DFT results

BeIBr in #46 by r²SCAN+rVV10 => energy separation between the two highest valence bands 0.15 eV
Na2AgBi in #63 by r²SCAN+rVV10 => energy separation between the two highest valence bands 0.21 eV
SrAgSCl in #166 by r²SCAN+rVV10 => energy separation between the two highest valence bands 0.00 eV
C6H13NO3 in P-1 by r²SCAN+rVV10 => energy separation between the two highest valence bands 0.00 eV
Li3Ho2YTe6 in C2/m by r²SCAN+rVV10 => energy separation between the two highest valence bands 0.00 eV
CsTl2SrCl5 in #71 by r²SCAN+rVV10 => energy separation between the two highest valence bands 0.38 eV
Ba4(CN2)N2 in #62 by r²SCAN => energy separation between the two highest valence bands 0.00 eV
RaMgS2 in #59 by r²SCAN+rVV10 => energy separation between the two highest valence bands 0.00 eV
BaBiO2(NO3) in #8 by r²SCAN => energy separation between the two highest valence bands 0.43 eV
LiVCl2F4 in #139 by r²SCAN+rVV10 => energy separation between the two highest valence bands 0.10 eV
RbSnBr2F in P21/m by r²SCAN+rVV10 => energy separation between the two highest valence bands 0.28 eV
Ca3In2As4 in C2/c by r²SCAN+rVV10 => energy separation between the two highest valence bands 0.40 eV
K2ThMo3O12 in #15 by r²SCAN => energy separation between the two highest valence bands 0.00 eV
In2S3 (diindium trisulfide) in #169 by r²SCAN+rVV10 => energy separation between the two highest valence bands 0.00 eV
Na3LiZr2Se6 in C2/m by r²SCAN => energy separation between the two highest valence bands 0.00 eV
Li2HgHfF8 in I-4 by r²SCAN => energy separation between the two highest valence bands 0.11 eV
K4BiSc3O8 in #166 by r²SCAN => energy separation between the two highest valence bands 1.52 eV
C13H10NO2P in #5 by r²SCAN+rVV10 => energy separation between the two highest valence bands 0.01 eV
ordered Mg1.5Zn1.5As2 in #8 by r²SCAN => energy separation between the two highest valence bands 0.03 eV
SrAcAl3O7 in #35 by r²SCAN => energy separation between the two highest valence bands 0.02 eV
Cs3PmAc2Se6 in #12 by r²SCAN+rVV10 => energy separation between the two highest valence bands 0.00 eV
Li2PrTbO2Se2 in #99 by r²SCAN => energy separation between the two highest valence bands 0.00 eV
MgZnTe2 in Cm by r²SCAN+rVV10 => energy separation between the two highest valence bands 0.01 eV
ordered MgSiAs0.5P1.5 in #5 by r²SCAN => energy separation between the two highest valence bands 0.22 eV
C22H30N4O2 in #2 by r²SCAN+rVV10 => energy separation between the two highest valence bands 0.50 eV
Zr2ON2 in #139 by r²SCAN => energy separation between the two highest valence bands 1.27 eV
Ge2SiS6 in #72 by r²SCAN => energy separation between the two highest valence bands 0.25 eV
Ba2SnP2 in #14 by r²SCAN+rVV10 => energy separation between the two highest valence bands 0.08 eV
αII-oxovanadium(V) phosphate by r²SCAN+rVV10 => energy separation between the two highest valence bands 0.75 eV
Sr2Mg(BO3)2 in #166 by r²SCAN => energy separation between the two highest valence bands 0.22 eV
tetradymite (Bi14Te13S8) by r²SCAN+rVV10 => energy separation between the two highest valence bands 0.36 eV
C13H14O5 in P21 by r²SCAN+rVV10 => energy separation between the two highest valence bands 0.00 eV